Computed values

MeCpH adsorbed on Pt(111) (MeCpH: 1-methylcyclopentadiene) was studied in rev-vdW-DF2, where its shortest C–Pt bond length between adsorbate and surface equals 2.10 angstrom and its d$_{max}$(C-C) within the adsorbate equals 1.53 angstrom.

Within rev-vdW-DF2, cyclo[CH$_2$CH$_2$CHCHCH] on Si-terminated PtSi(011) (axes b < a < c) is found to have a shortest C–Pt bond length between adsorbate and surface of 2.29 angstrom, a shortest C–Si bond length between adsorbate and surface of 1.90 angstrom and a d$_{max}$(C-C) within the adsorbate of 1.55 angstrom.